Simulation summary

formula  space group  case  theory  remark  result
amorphous InGaZnO4  -  Zn atom (bonded to 4 O; 3.71 Å from the defect) at an O vacancy holding one H (charge -1; as H on metal; the missing O was bonded to 3 In and 1 Zn; nearest metals In at 2.1 Å, In at 2.1 Å, In at 2.4 Å, Zn at 2.4 Å and Zn at 3.0 Å)  LAK on r2SCAN geometries  such values missed their lab check; a learned potential made the glass; it may ionize in a larger cell; metals trap two of the electrons, and in HSE06 such forms are almost never as stable as charge +1  ⁶⁷Zn quadrupole coupling C_Q (eQV_zz/h) 24.1 MHz
the gas-phase reaction Lu(OMe)3 → LuH(OMe)2 + HCHO  -  -  transition-state theory on ωB97M(2)//PBE0-D3(BJ)  not checked against measurements; the saddle lies below the separated products  log10 of the high-pressure-limit rate constant in s⁻¹ at 200 °C -9.1; log10 of the high-pressure-limit rate constant in s⁻¹ at 300 °C -4.2; log10 of the high-pressure-limit rate constant in s⁻¹ at 400 °C -0.8
one Mn adatom on graphene stretched biaxially by 1.5%  -  -  DFT-PBEsol  the same calculation in r2SCAN+rVV10 missed its lab check on barriers; a closer site of lower spin may have been missed  ΔE_hop, easy direction 0.122 eV
H-terminated Si0.5Ge0.5(100)-(2×1) with one H per dimer atom  -  etch step (*Si)SiH3 → *SiH + SiH2(g) (SiH2 leaving; once the site has reacted with 2 H2), Si centre, initial d(Si–H) = 1.48, 1.49, 1.49 Å, d(Si–Si) = 2.35 Å, breaking the bonds initially 1.48 and 2.35 Å long, 1.22 nm² cell  rev-vdW-DF2//r2SCAN+rVV10  r2SCAN+rVV10 missed its lab check on barriers; a lower path may exist; may include the relief of strain in an etched pit; no saddle was found; one random arrangement of the alloy  E_a 2.65 eV
Re(0001) with adsorbed OH and no other surface species or termination layer  -  intact molecule, surface coverage 0.95 nm^-2  r2SCAN+rVV10  -  substrate deformation energy E_def,sub 0.23 eV; ΔE_def of the adsorbate 0.01 eV; interaction energy between the deformed adsorbate and the deformed surface -4.16 eV; nonlocal dispersion contribution to the adsorption energy -0.17 eV; change in zero-point vibrational energy on adsorption 0.14 eV; highest normal-mode wavenumber of the adsorbate in the harmonic approximation 3791 1/cm
a 2-atom Fe cluster on monolayer MoSe2  -  unreacted with the surface  HSE06+D3(BJ)//r2SCAN+rVV10  the same calculation in r2SCAN+rVV10 missed its lab check; rests on an intact structure that is metastable against reacting with the surface; the flat form isn't level  energy difference between heaped or upright and flat-lying structures (former minus latter) -0.01 eV
alpha-quartz GeO2  P3121  vacancy of Ge next to a vacancy of O, charge +1, spin 1/2, about C1 symmetry, nucleus: O with 1 O at 1.45 Å and 1 Ge at 1.81 Å, part of the defect, 2.82 Å from the atom with the most spin  DD-PBE0 on HSE06 geometries  -  Fermi contact hyperfine coupling a_iso of ¹⁷O -6.73 MHz; A_dip(¹⁷O) (A∥ = A_iso + 2A_dip) -2.18 MHz; ¹⁷O C_Q -18.5 MHz; spin density integrated over the atom's Voronoi cell 0.011 electrons
amorphous In-Ga-Zn oxide (In:Ga:Zn = 1:1:2)  -  O atom (bonded to 2 In and 2 Zn at 2.01 to 2.21 Å), defect-free, quenched sample 8  LAK on r2SCAN geometries  such values missed their lab check; a learned potential made the glass  ¹⁷O quadrupolar coupling constant C_Q 3.30 MHz
a-In–Ga–Zn–O with cation ratio In:Ga:Zn = 3:2:1  -  O atom (bonded to 1 In, 1 Ga and 1 Zn; to 1 In, 1 Ga and 2 Zn without the defect; 2.80 Å from the defect) at an O vacancy (charge 0; the missing O was bonded to 1 In, 2 Ga and 1 Zn; nearest metals In at 1.6 Å, Ga at 1.6 Å, Ga at 2.7 Å, Zn at 3.1 Å and Ga at 3.2 Å)  DFT-r2SCAN  not checked against measurements; a learned potential made the glass; the structure isn't a minimum in HSE06; with the core hole its sign may differ  initial-state O 1s core-level binding energy shift relative to the O average in the defect-free film 0.26 eV; initial-state ΔBE(O 1s) vs. the same atom without the defect -0.04 eV
bare Cu(111) slab  -  one impact of a neutral 50 eV Ar atom, impact at 30° to the surface normal on a slab at 0 K, incoming line at perpendicular distances of 0.44 and 1.77 Å from two uppermost Cu atoms  r2SCAN molecular dynamics  not checked against measurements; one trajectory, not a mean  number of ruptured slab bonds left unhealed between the remaining atoms after relaxation 22; number of bonds formed in the slab between the remaining atoms after relaxation 16
amorphous In-Ga oxide (In:Ga = 1:2)  -  O atom (neighbours Ga at 1.86 Å (which has 4 O), Ga at 1.87 Å (5 O), Ga at 1.91 Å (4 O); 3.06 Å from the defect) at an O vacancy (charge +2; the missing O was bonded to 2 Ga; nearest metals Ga at 1.9 Å, Ga at 2.7 Å, Ga at 2.8 Å, In at 2.8 Å and Ga at 3.1 Å)  HSE06 on r2SCAN geometries  such values missed their lab check; a learned potential made the glass  ¹⁷O quadrupolar coupling constant C_Q 4.69 MHz; electric field gradient asymmetry parameter 0.32
monoclinic hafnium dioxide  No. 14  In-Zr pair (In_Hf–Zr_Hf), charge +1, spin 1, about C1 symmetry, nucleus: Zr with 7 O at 2.04 to 2.22 Å, part of the defect, 2.15 Å from the atom with the most spin  PBEsol on HSE06 geometries  the isotropic part lacks core polarization  ⁹¹Zr anisotropic hyperfine coupling constant b (A∥ = a + 2b) -0.17 MHz
V_O+H complex in a-InTiO with In:Ti = 5:1  -  mean over sites, Fermi level at the conduction band minimum, against ½O2 and ½H2  HSE06 (relaxed in HSE06)  a learned potential made the glass; not checked against measurements; single trapped electrons weren't searched, and may be lower in hybrids  formation energy of the defect in the +1 charge state 3.06 eV
scission of surface-bound CH2NN into surface-bound CH2 and N2 on Pt(111)  -  -  rev-vdW-DF2  not checked against measurements  surface reaction energy ΔE, each adsorbate in its own cell -0.86 eV
bixbyite indium sesquioxide  -  Se atom occupying an O lattice site (Se_O), charge +1, spin 1/2, about C1 symmetry, nucleus: In with 6 O at 2.16 to 2.22 Å, 3.44 Å from the atom with the most spin  r2SCAN on HSE06 geometries  this charge is never the stable one; the isotropic part lacks core polarization  A_iso(¹¹⁵In) -56.1 MHz; ¹¹⁵In dipolar hyperfine coupling T (A∥ = A_iso + 2T) -1.31 MHz
theta-aluminium oxide  -  F-H pair (F_O–H_i), charge +1, spin 1/2, on the O site with 3 Al at a mean 1.83 Å, about C1 symmetry, nucleus: F with 3 Al at 1.86 to 2.13 Å, part of the defect, 2.19 Å from the atom with the most spin  r2SCAN on HSE06 geometries  this charge is never the stable one; in a test radical the isotropic part was over 25% off the all-electron value  isotropic part of the fluorine-19 hyperfine coupling 362 MHz; axial component b of the fluorine-19 hyperfine interaction (A∥ = a_iso + 2b) 47.9 MHz
SiH2Cl2(ads) → SiH2Cl(ads) + Cl(ads) on Si-terminated Mo3Si(110), CO-precovered at 3.0 nm⁻²  -  cell cross-section 1.35 nm^2  RPBE//rev-vdW-DF2  not checked against measurements; an adsorbed state may be short-lived; it may split as it lands  surface reaction energy ΔE, each adsorbate in its own cell 0.12 eV
isolated Ag adatom on Ir(111) under 1.5% biaxial compressive strain  -  -  DFT-PBEsol  not checked against measurements  ΔE_hop, easy direction 0.108 eV
an antiparallel bilayer of H-WTe2 on SnS2 in AbC AcA stacking  -  sites lettered from the bottom, anions in capitals, strained to a common lattice  rev-vdW-DF2  not checked against measurements; rough, as the gap is nearly or fully closed; sensitive to the choice of valence shells  vertical distance between the nearest atomic planes of adjacent layers 3.108 angstrom
an NbOI2-type monolayer of NbOI2  -  at +4% strain along the halogen-bridged axis with the other axis held, relaxed from a polar start  DFT-r2SCAN  not checked against measurements  E_v vs. top-surface vacuum level -5.475 eV; E_CBM − E_vac (top side) -4.435 eV
the reaction HCOOH* → HCOO* + H* on Mo(110) precovered with 7.1 CO per nm²  -  1.12 nm² cell  optB88-vdW//rev-vdW-DF2  the same calculation in rev-vdW-DF2 missed its lab check on clean surfaces' barriers; the layer rearranges into a higher form than its reference, and a lower one may exist  E_a from the adsorbed reactant 0.66 eV; activation energy of the reverse reaction from the separately adsorbed products 1.55 eV; change in transition-state energy from the clean surface, with both energies relative to the gas 0.14 eV
zinc-blende ZnS  F-43m  As on Zn's site  DFT-HSE06  a charge may not be stable  most positive thermodynamically stable charge state 3 e
ligand-exchange pathway from MoI4 + SiH(CH3)3 to MoHI3 + SiI(CH3)3 in the gas phase  -  -  ωB97X-D3(BJ)  -  activation entropy ΔS‡ at 298 K and 1 bar (triplet pathway, relative to isolated reactants) -168.9 J/(mol K); ZPE(TS) − ZPE(separated reactants) for the triplet channel 3.4 kJ mol⁻¹
Cu(P(CH3)3)Cp adsorbed on Al-terminated θ-CuAl2(001) precovered with 6.0 C2H5 per nm²  -  cell cross-section 1.83 nm^2  r2SCAN+rVV10//rev-vdW-DF2  the same calculation in rev-vdW-DF2 missed its lab check on clean surfaces; the search may have missed a lower arrangement of the layer; it binds differently on the clean surface  change in adsorption energy relative to the clean surface (positive = weaker binding) 1.19 eV